According to r²SCAN, an O atom (bonded to 1 In and 2 Zn; 3.07 Å from the defect) at an O vacancy holding one H (charge +1; as H on metal; the missing O was bonded to 2 Ga and 1 Zn; nearest metals Ga at 1.8 Å, Zn at 2.0 Å, Ga at 2.7 Å, Zn at 3.1 Å and Zn at 3.6 Å) in low-density non-crystalline InGaZnO4 (mass density 5.24 g/cm³) (remark: such values missed their lab check; a learned potential made the glass) has a ¹⁷O quadrupolar coupling constant C_Q of 3.90 MHz and an EFG asymmetry parameter η of 0.60.